Simulation summary

* Rb2KCu3Sb2 (space group R-3m): r2SCAN onset of strong absorption (10 per μm) 1.974 eV, reflectance at 589 nm 35.74 %, refractive index at 589 nm 3.769, extinction coefficient at 589 nm 0.846, refractive index at 193 nm 1.107, extinction coefficient at 193 nm 1.489